{"compound": "clean (110) surface of molybdenum", "system": "Mo(CO)6 adsorbed on a full inhibitor layer of butanethiol (bound by BuSH → C4H9S* + ½ H2; 5.9 per nm²), less one molecule per cell,, 1.54 nm² supercell", "method": "r2SCAN+rVV10", "shortest O–H distance between the molecule and an inhibitor (O in the molecule, H in the inhibitor) [Å]": 2.54, "Δz of the precursor's Mo from the undisturbed layer's top heavy atom, positive above it [Å]": 2.2, "net QTAIM (Bader) charge of the adsorbed species [e]": -0.15}